First-principles data

Mn3Co4Al (space group I4/mmm), (211) surface; r2SCAN; E_vac − EF: 4.0 eV
Hf2TiN (space group P6_3/mmc), (10-12) surface; r2SCAN; E_vac − EF: 3.9 eV